{"compound": "CH3 on the (0001) surface of ruthenium precovered with 2.9 PF3 species per nm²", "system": "supercell area of 1.02 nm²", "method": "rev-vdW-DF2", "minimum adsorbate–surface C–Ru distance [Å]": 2.29, "longest C–H bond in the adsorbed species [Å]": 1.13}